Computed values

PET-OMat-S (machine-learned potential) predicts that tetragonal MoSi2V5 (P-4m2) has a cell volume per atom of 13.3 Å3/atom.
LDA+SOC gives trigonal Fe5Pb (P-3m1) a near-Fermi-level density of states (DOS, window half-width ≈ 0.2 eV) of 0.776 states/eV per atom, a max. atomic spin moment ms of 2.446 μB and a largest single-atom μ_orb (magnitude) of 0.085 μB.